HfAgCu4 (space group F-43m, #216); r2SCAN+SOC; volume 14 Å³/atom
BaCoF6 (space group R-3m, #166); HSE06 hybrid DFT; magnetic moment 0.6 μB/atom
Ga3AlPAs3 (space group Pmm2), -0.75% uniaxial strain along [010]; GGA-PBEsol (remark: without LO-TO splitting); highest zone-center phonon 412 cm-1
Zn2GeSiSbAs3 (space group P1, #1); HSE06 hybrid DFT; electron effective mass 0.16 m_e
Al2B3N5 (space group Imm2); GGA-PBEsol; bulk modulus 287 GPa
Nb4Mo3Pt (space group Pmmm), +3% biaxial strain in the (001) plane; HSE06 hybrid DFT; lowest optical phonon at the zone centre (negative if imaginary) 77.50 cm⁻¹
Cs2Pb2BrCl5 (space group Cm); GGA-PBEsol; electron effective mass 0.72 m_e
Co2PtNi (space group I4/mmm, #139), -2% biaxial strain in the (100) plane; r2SCAN meta-GGA; calculated band gap 0.0 eV
strontium nitride fluoride (space group Fd-3m, #227); r2SCAN meta-GGA; volume 19 Å³/atom
Sr5MgSe4S2 (space group C2/m, #12); r2SCAN meta-GGA; hole mass (harmonic mean over directions) 0.493 m_e; highest zone-centre vibration of the computed cell 239.2 cm⁻¹
Hf2SnGeO8 (space group Cmmm, #65); DFT-LDA; calculated smallest direct gap 1.897 eV
AgTaCl6 (space group R-3, #148); GGA-PBEsol; formation energy -1.2 eV/atom